Simulation summary

We ran DFT (PBEsol) on CsH<sub>2</sub>Rb (Fm-3m) and found that its temperature coefficient of the bandgap dE_g/dT around 300 K, excluding thermal expansion is 0.221 meV/K, its ε<sub>∞</sub> (PBEsol) is 3.6, its static dielectric permittivity ε<sub>s</sub> from the PBEsol functional is 14.3 and its PBEsol mean polar optical phonon energy is 81 meV.